First-principles data

Al1 Hf1 O6 Ta1 (space group P4₂nm) was studied in GGA-PBEsol, where its lowest zone-center optical phonon frequency (negative if imaginary) equals 51.76 cm⁻¹, its orientationally averaged electronic relative permittivity εr,∞ equals 4.778, its long-wavelength refractive index n∞ averaged over polarisation directions equals 2.186 and its birefringence (ne − no) equals 0.127.